Calculations on V2MoAl (P42/mmc) with optB88-vdW yield an electronic DOS in a window of about ±0.4 eV centered on the Fermi energy of 1.213 states/eV per atom.
With N12, we obtain for V₅Re₆Si (Cmmm) an electronic DOS in a window of about ±0.4 eV centered on the Fermi energy of 0.510 states/eV per atom.
Calculations on GdIr2Si2 (I4/mmm) with PBEsol (remark: not the ground state) yield an electronic DOS in a window of about ±0.4 eV centered on the Fermi energy of 0.386 states/eV per atom, a spin polarization near the Fermi level of -11.64 % and a max. atomic spin moment m_s of 6.985 Bohr magnetons.
Calculations on HfNbTaTiC₄ (P-1) with r2SCAN+SOC yield an electronic DOS in a window of about ±0.4 eV centered on the Fermi energy of 0.277 states/eV per atom.
Calculations on Sb₂Ga₂STeSe₄ (Cm) with rev-vdW-DF2 yield an electronic DOS in a window of about ±0.4 eV centered on the Fermi energy of 0.144 states/eV per atom.
With PBEsol, we obtain for a neutral silver monovacancy (VAg) in AuAg₂Sn (P4/mmm) (calculated in a cell of 32 atoms) an electronic DOS in a window of about ±0.4 eV centered on the Fermi energy of 0.322 states/eV per atom.
With rev-vdW-DF2, we obtain for BaPdN (P4₂/mmc) an electronic DOS in a window of about ±0.4 eV centered on the Fermi energy of 0.438 states/eV per atom.
Calculations on a neutral aluminum monovacancy (VAl) in Pt₂CuAl₂ (P4/mbm) (calculated in a cell of 30 atoms) with PBEsol yield an electronic DOS in a window of about ±0.4 eV centered on the Fermi energy of 0.261 states/eV per atom.
With AM05, we obtain for a neutral manganese monovacancy (VMn) in Hf₂MnIr (Fm-3m) (calculated in a cell of 32 atoms) an electronic DOS in a window of about ±0.4 eV centered on the Fermi energy of 0.397 states/eV per atom.
With r²SCAN, we obtain for substitutional niobium on the tantalum site (NbTa) in MgTaRh₂ (P4/mmm) (substituted fraction x = 1/8) an electronic DOS in a window of about ±0.4 eV centered on the Fermi energy of 0.569 states/eV per atom.
Calculations on a neutral oxygen monovacancy (VO) in BaIr₂O₆ (P-31m) (calculated in a cell of 27 atoms) with PBEsol yield an electronic DOS in a window of about ±0.4 eV centered on the Fermi energy of 0.609 states/eV per atom.
With optPBE-vdW, we obtain for NbMo₃Fe₈ (P3m1) (remark: doubtful) an electronic DOS in a window of about ±0.4 eV centered on the Fermi energy of 1.284 states/eV per atom, a spin polarization near the Fermi level of 7.44 % and a max. atomic spin moment m_s of 0.968 Bohr magnetons.
Calculations on a neutral strontium monovacancy (VSr) in SrPtAl₆ (P4/mmm) (calculated in a cell of 32 atoms) with r²SCAN yield an electronic DOS in a window of about ±0.4 eV centered on the Fermi energy of 0.302 states/eV per atom.
With PBEsol, we obtain for BaOsBiO₆ (P312) an electronic DOS in a window of about ±0.4 eV centered on the Fermi energy of 0.405 states/eV per atom, a spin polarization near the Fermi level of 37.29 % and a max. atomic spin moment m_s of 0.513 Bohr magnetons.
With HSE06, we obtain for substitutional silver on the magnesium site (AgMg) (site 2 of 5) in Mg₁₄InSn (P4/mmm) (substituted fraction x = 1/28) an electronic DOS in a window of about ±0.4 eV centered on the Fermi energy of 0.337 states/eV per atom.
Calculations on Ni substituting for Mn (site 1 of 2) in RuMn3S6 (R-3) (1 in 9) with r²SCAN (remark: not the ground state) yield an electronic DOS in a window of about ±0.4 eV centered on the Fermi energy of 0.400 states/eV per atom, a spin polarization near the Fermi level of 80.44 %, a total spin magnetic moment of the cell of 30 Bohr magnetons and a max. atomic spin moment m_s of 3.848 Bohr magnetons.
With PBEsol, we obtain for Cr substituting for Cu in Cu (Fm-3m) (1 in 27) an electronic DOS in a window of about ±0.4 eV centered on the Fermi energy of 0.325 states/eV per atom, a total spin magnetic moment of the cell of 3.837 Bohr magnetons and a max. atomic spin moment m_s of 3.089 Bohr magnetons.
With HSE06, we obtain for Mo₂V₂STe₇ (P3m1) an electronic DOS in a window of about ±0.4 eV centered on the Fermi energy of 0.266 states/eV per atom, a spin polarization near the Fermi level of 11.03 % and a max. atomic spin moment m_s of 1.706 Bohr magnetons.
Calculations on substitutional rhodium on the iridium site (RhIr) in L12 TaIr₃ (Pm-3m) (substituted fraction x = 1/24) with HSE12s yield an electronic DOS in a window of about ±0.4 eV centered on the Fermi energy of 0.220 states/eV per atom.
Calculations on substitutional germanium on the aluminum site (GeAl) (next to 2 Al, 8 Cu and 2 Ti) in TiNiCu₄Al₂ (Pmmm) (biaxial ε_∥ = +1% on (010) ≡ {100}_tet, 12.5% Ge) with PBEsol yield an electronic DOS in a window of about ±0.4 eV centered on the Fermi energy of 0.576 states/eV per atom.
Calculations on Mn substituting for Ge in PdNiGe (P4/nmm) (1 in 8) with PBEsol yield an electronic DOS in a window of about ±0.4 eV centered on the Fermi energy of 0.297 states/eV per atom, a spin polarization near the Fermi level of 17.20 %, a total spin magnetic moment of the cell of 4.821 Bohr magnetons and a max. atomic spin moment m_s of 3.794 Bohr magnetons.
With r2SCAN+rVV10, we obtain for Pt₄NaNi₁₁ (P4/mmm) (intermediate defect pair) an electronic DOS in a window of about ±0.4 eV centered on the Fermi energy of 1.011 states/eV per atom, a spin polarization near the Fermi level of -69.95 %, a total spin magnetic moment of the cell of 21.04 Bohr magnetons, a max. atomic spin moment m_s of 1.016 Bohr magnetons and a binding energy E_b of the defect pair (negative for attraction) of -0.241 eV.
With r2SCAN+SOC, we obtain for substitutional tin on the lead site (SnPb) in Pb₂TiNbO₆ (P4/mmm) (substituted fraction x = 1/8) an electronic DOS in a window of about ±0.4 eV centered on the Fermi energy of 0.319 states/eV per atom.
With HSE03, we obtain for N substituting for O in BaW4O12 (Im-3m) (1 in 24) an electronic DOS in a window of about ±0.4 eV centered on the Fermi energy of 0.128 states/eV per atom.
Calculations on Ba2Sr3Al5Sn (P-6m2) with HSE12s yield an electronic DOS in a window of about ±0.4 eV centered on the Fermi energy of 0.290 states/eV per atom.
Calculations on Ti₂Sn₃S₆Se₄ (C2/m) with vdW-DF-cx yield an electronic DOS in a window of about ±0.4 eV centered on the Fermi energy of 0.252 states/eV per atom.
With vdW-DF-C09, we obtain for substitutional indium on the zinc site (InZn) (next to 2 Cu, 4 Ir and 6 Zn) in Ir₂CuZn₅ (I4/mmm) (substituted fraction x = 1/20) an electronic DOS in a window of about ±0.4 eV centered on the Fermi energy of 0.362 states/eV per atom.
With PBEsol, we obtain for neutral tantalum on the selenium site (TaSe) (3-fold site) in Ta₂SnSe₄ (Cm) (calculated in a cell of 35 atoms) an electronic DOS in a window of about ±0.4 eV centered on the Fermi energy of 0.321 states/eV per atom.
With HSE06, we obtain for SrCuNiP₂ (I-4m2) an electronic DOS in a window of about ±0.4 eV centered on the Fermi energy of 0.234 states/eV per atom.
With PBEsol, we obtain for the (001) surface of TiAs (P213) (7.5 Å film) an electronic DOS in a window of about ±0.4 eV centered on the Fermi energy of 0.858 states/eV per atom.
With HSE06, we obtain for neutral titanium on the vanadium site (Ti_V) (site 2 of 2) in V₂Ti₂MoC₅ (R3m) (calculated in a cell of 40 atoms) (remark: doubtful: the cells may differ in a second way, such as a distortion that only some of them made, so their differences needn't come from the stated change) an electronic DOS in a window of about ±0.4 eV centered on the Fermi energy of 0.258 states/eV per atom.
With vdW-DF-cx, we obtain for Rh2AgZn3 (P4/mmm) an electronic DOS in a window of about ±0.4 eV centered on the Fermi energy of 0.305 states/eV per atom.